DFT results

* O$_{3}$VZn (010) surface (space group Cmcm), film thickness 20.3 Å: DFT (r2SCAN) net spin moment 0.20 μ_B/atom
* Co$_{2}$RhSc$_{3}$ (101) surface (space group P4/mmm), film thickness 8.9 Å: DFT (PBEsol) surface energy σ 2.27 J/m²
* CuPt (110) surface (space group Pmc2$_{1}$), film thickness 4.5 Å: DFT (PBEsol) electron work function 5.43 eV
* Ag2Cu7Al3 (space group Imm2): DFT (PBEsol) Θ$_{D}$ (elastic) 318.9 K
* AlGaPdRu (space group F-43m), $\mathrm{Ni_{Al}}$ center, 25% Ni doping: DFT (r2SCAN) N(E) within ~0.4 eV of E$_{F}$ 0.531 states/eV per atom
* In$_{6}$S$_{2}$Se$_{3}$Te (space group Cm): rVV10 (remark: without LO-TO splitting) highest optical phonon frequency at Γ 269 cm-1
* Nb4WC2N3 (space group P3m1): rev-vdW-DF2 N(E) within ~0.4 eV of E$_{F}$ 0.340 states/eV per atom
* C$_{2}$Sc$_{3}$ (space group R-3c), $\mathrm{Lu_{Sc}}$ center, 1-in-18 replacement: r2SCAN+SOC (remark: doubtful: the cells may differ in a second way, such as a distortion that only some of them made, so their differences needn't come from the stated change) N(E) within ~0.4 eV of E$_{F}$ 0.591 states/eV per atom
* YGe3 (space group Cmcm), (110) surface, 7.8 Å film: hybrid DFT (HSE06) (remark: doubtful: it includes the strain energy of another functional's geometry) surface energy σ 1.13 J/m²
* L21-AlNi$_{2}$Ti: DFT (PBEsol) V/N 12.4 Å^3/atom
* Cs2OsCl6 (space group Fm-3m): DFT (PBEsol) bulk modulus B$_{0}$ 12 GPa
* AgIrMoW (space group Pmma): OFR2 (remark: doubtful: it includes the strain energy of another functional's geometry) enthalpy of formation 0.14 eV per atom
* H$_{6}$HfK$_{2}$ (10-10) surface (space group P-62m), film thickness 21.7 Å: PET-OMAD-S (machine-learned potential) surface energy σ 0.43 J/m²
* dicobalt nitride (space group Pbcn): v2-sregTM N(E) within ~0.4 eV of E$_{F}$ 0.965 states/eV per atom
* In$_{8}$IrO$_{8}$ (space group I4/mmm), $\mathrm{Ge_{In}}$ center (site 2 of 2), 1-in-16 replacement: DFT (PBEsol) (remark: doubtful) substitutional energy -0.76 eV
* AlAu$_{2}$Ca (space group R-3m), $\mathrm{Sr_{Ca}}$ center, 1-in-8 replacement: DFT (r2SCAN) N(E) within ~0.4 eV of E$_{F}$ 0.421 states/eV per atom